DFT results

## amorphous In-Ga-Zn oxide (In:Ga:Zn = 2:1:1), O atom (bonded to 2 In, 1 Ga and 1 Zn; 2.70 Å from the defect) at an O vacancy (charge +2; the missing O was bonded to 2 Ga and 1 Zn; nearest metals Ga at 1.8 Å, Zn at 1.9 Å, Ga at 2.7 Å, Ga at 2.7 Å and Ga at 3.4 Å)
LAK on r2SCAN geometries results
remark: such values missed their lab check; a learned potential made the glass
C_Q (e²qQ/h) of ¹⁷O: 2.92 MHz

## amorphous 1:1:2 indium-gallium-zinc oxide, O atom (bonded to 2 In and 1 Ga; to 1 In and 2 Ga without the defect; 3.15 Å from the defect) at an O vacancy (charge 0; the missing O was bonded to 1 In and 2 Zn; nearest metals Zn at 1.9 Å, Zn at 2.0 Å, Ga at 2.7 Å, In at 2.7 Å and Zn at 3.5 Å)
HSE06 on r2SCAN geometries results
remark: such values missed their lab check; a learned potential made the glass
C_Q (e²qQ/h) of ¹⁷O: 4.40 MHz

## amorphous In-Ga oxide (In:Ga = 1:1), O atom (bonded to 2 In and 1 Ga; 3.65 Å from the defect) at interstitial H (charge -1; as a hydroxyl; nearest metals Ga at 2.3 Å, In at 2.6 Å, In at 2.7 Å, Ga at 2.7 Å and Ga at 2.7 Å)
HSE06 on r2SCAN geometries results
remark: such values missed their lab check; a learned potential made the glass; metals trap two of the electrons, and in HSE06 such forms are almost never as stable as charge +1; includes a lasting rearrangement of the glass
C_Q (e²qQ/h) of ¹⁷O: 3.76 MHz

## amorphous 2:1:2 indium-gallium-zinc oxide, O atom (bonded to 1 In and 3 Zn at 1.97 to 2.14 Å), defect-free, melt-quenched sample 6
LAK on r2SCAN geometries results
remark: such values missed their lab check; a learned potential made the glass; the sign means little, as η is near 1
C_Q (e²qQ/h) of ¹⁷O: -1.57 MHz

## amorphous In-Ga-O with In:Ga = 3:1, O atom (bonded to 4 In at 2.04 to 2.32 Å), defect-free, melt-quenched sample 8
LAK on r2SCAN geometries results
remark: such values missed their lab check; a learned potential made the glass
C_Q (e²qQ/h) of ¹⁷O: -3.11 MHz

## amorphous 3:2:1 indium-gallium-zinc oxide, O atom (bonded to 1 In and 2 Ga at 1.78 to 2.09 Å), defect-free, melt-quenched sample 8
r2SCAN with semicore states results
remark: such values missed their lab check; a learned potential made the glass
C_Q (e²qQ/h) of ¹⁷O: 5.04 MHz

## amorphous In-Ga oxide (In:Ga = 1:2), O atom (bonded to 1 In and 2 Ga; 3.33 Å from the defect) at an O vacancy (charge +2; the missing O was bonded to 2 In and 1 Ga; nearest metals Ga at 2.1 Å, In at 2.2 Å, In at 2.4 Å, Ga at 2.9 Å and Ga at 3.4 Å)
LAK on r2SCAN geometries results
remark: such values missed their lab check; a learned potential made the glass
C_Q (e²qQ/h) of ¹⁷O: 4.91 MHz

## amorphous Ga-Zn-O with Ga:Zn = 5:1, O atom (bonded to 3 Ga; 2.60 Å from the defect) at an O vacancy (charge +2; the missing O was bonded to 3 Ga; nearest metals Ga at 1.8 Å, Ga at 1.9 Å, Ga at 2.6 Å, Ga at 3.2 Å and Ga at 3.3 Å)
LAK on r2SCAN geometries results
remark: such values missed their lab check; a learned potential made the glass; includes a lasting rearrangement of the glass
C_Q (e²qQ/h) of ¹⁷O: 5.32 MHz

## amorphous In-Zn-O with In:Zn = 1:1, O atom (bonded to 2 In and 2 Zn; 3.86 Å from the defect) at interstitial H (charge +1; as a hydroxyl; nearest metals In at 2.6 Å, In at 2.7 Å, In at 2.7 Å, In at 2.8 Å and In at 2.9 Å)
HSE06 on r2SCAN geometries results
remark: such values missed their lab check; a learned potential made the glass
C_Q (e²qQ/h) of ¹⁷O: -1.55 MHz

## amorphous In-Ga-O with In:Ga = 1:5, O atom (bonded to 1 In and 2 Ga; 2.78 Å from the defect) at interstitial H (charge -1; as H on metal; nearest metals Ga at 1.5 Å, Ga at 2.3 Å, Ga at 2.9 Å, Ga at 3.3 Å and In at 3.4 Å)
HSE06 on r2SCAN geometries results
remark: such values missed their lab check; a learned potential made the glass; usually not the lowest form at this charge
C_Q (e²qQ/h) of ¹⁷O: 5.18 MHz

## amorphous 4:1:1 indium-gallium-zinc oxide, O atom (bonded to 2 In and 1 Ga at 1.85 to 2.19 Å), defect-free, melt-quenched sample 6
r2SCAN with semicore states results
remark: such values missed their lab check; a learned potential made the glass
C_Q (e²qQ/h) of ¹⁷O: 3.77 MHz

## amorphous In-Zn-O with In:Zn = 1:3, O atom (bonded to 4 Zn; 3.17 Å from the defect) at an O vacancy holding one H (charge -1; as H on metal; the missing O was bonded to 3 In and 1 Zn; nearest metals Zn at 1.8 Å, In at 1.9 Å, Zn at 2.0 Å, In at 2.8 Å and In at 3.7 Å)
r²SCAN results
remark: such values missed their lab check; a learned potential made the glass; it may ionize in a larger cell; metals trap two of the electrons, and in HSE06 such forms are almost never as stable as charge +1; includes a lasting rearrangement of the glass
C_Q (e²qQ/h) of ¹⁷O: 1.82 MHz
asymmetry parameter η of the electric field gradient tensor: 0.43

## amorphous Ga-Zn oxide (Ga:Zn = 2:1), O atom (bonded to 3 Ga and 1 Zn; 3.79 Å from the defect) at interstitial H (charge -1; as H on metal; nearest metals Ga at 1.7 Å, Ga at 1.8 Å, Zn at 2.7 Å, Zn at 3.0 Å and Ga at 3.1 Å)
HSE06 on r2SCAN geometries results
remark: such values missed their lab check; a learned potential made the glass; usually not the lowest form at this charge; the sign means little, as η is near 1
C_Q (e²qQ/h) of ¹⁷O: 4.04 MHz

## amorphous In-Ga-O with In:Ga = 2:1, O atom (neighbours In at 2.10 Å (which has 5 O), In at 2.11 Å (6 O), In at 2.15 Å (6 O); 3.66 Å from the defect) at interstitial H (charge -1; as H on metal; nearest metals Ga at 1.7 Å, In at 1.9 Å, In at 2.9 Å, In at 3.2 Å and Ga at 3.6 Å)
r²SCAN results
remark: such values missed their lab check; a learned potential made the glass; usually not the lowest form at this charge
C_Q (e²qQ/h) of ¹⁷O: 4.72 MHz
asymmetry parameter η of the electric field gradient tensor: 0.26

## amorphous 10:1:1 indium-gallium-zinc oxide, O atom (bonded to 4 In at 2.09 to 2.27 Å), defect-free, melt-quenched sample 7
LAK on r2SCAN geometries results
remark: such values missed their lab check; a learned potential made the glass
C_Q (e²qQ/h) of ¹⁷O: 2.36 MHz

## amorphous 1:1:4 indium-gallium-zinc oxide, O atom (bonded to 2 Ga and 1 Zn at 1.84 to 1.96 Å), defect-free, melt-quenched sample 5
LAK on r2SCAN geometries results
remark: such values missed their lab check; a learned potential made the glass
C_Q (e²qQ/h) of ¹⁷O: 4.31 MHz